Computed values

With r2SCAN+rVV10, we obtain for the reaction BuSH → SBu* + H* (by S-H scission; BuSH = butanethiol) on amorphous RuO₂ film on Ru(0001) bearing 3.8 OH/nm² (model of the native oxide on Ru) (supercell area of 1.57 nm²) (remark: this method missed its lab check on barriers; one patch of a glass that a learned potential made) a reaction barrier from the adsorbed state of 0.29 eV and a ΔE‡ relative to the separated reactants of -1.46 eV.

With r2SCAN-D4//PBE0-D3(BJ), we obtain for the gas-phase reaction ZrCl2(NMe2)2 → ZrCl2(NMe2) + NMe2 (remark: not checked against measurements) a bond-breaking enthalpy at 298 K of 350.8 kJ/mol.